Simulation summary

We ran MGGAC on the (100) surface of BaScSi (P4/nmm) (11.9 Å film) and found that its work function φ is 3.0 eV.
When LaNi4Ga6 (P-6m2) is calculated with PBEsol, the DOS near EF (about ±0.4 eV) is 0.433 states/eV per atom and the highest phonon frequency at q = 0 for the cell used in the calculation is 236.4 cm⁻¹.
We ran BEEF-vdW on V_Mo^0 in Ta2WMoN4 (P2/m) (32-atom cell, from the pure elements) (remark: doubtful: it includes the strain energy of another functional's geometry) and found that its E_f is 0.2 eV.
When Hf2SeSTe2 (C2/m) is calculated with r2SCAN+D3(BJ), the mean atomic volume is 27 Å3/atom.
When Ga4AlN2As3 (R3m) is calculated with HISS, the DOS near EF (about ±0.4 eV) is 0.037 states/eV per atom.
We ran r2SCAN+D3(BJ) on an ultrathin sheet of ordered GaSe0.75S0.25 (Pmc2_1) (1 layer) (remark: doubtful) and found that its electron affinity is 3.6 eV.
We ran MS-B86bl on H_i^0 in Y6As5Bi (C2/m) (36-atom cell, from the pure elements) (remark: doubtful: it includes the strain energy of another functional's geometry) and found that its E_f is 1.1 eV.
We ran rVV10 on Se_Te^0 (next to 3 W) in WMoSe2Te2 (Pmm2) (24-atom cell, from the pure elements) and found that its E_f is -0.7 eV.